Within DFT (PBEsol), Pb2CdSnTe4 [Cccm] (remark: doubtful: it relaxed to a cell whose proportions differ from the given one's by over 8%) is found to have a formation enthalpy of -0.32 eV atom⁻¹.
In4AsP3S8Se8 [#5] was studied in r2SCAN meta-GGA, where its formation enthalpy equals -0.40 eV atom⁻¹.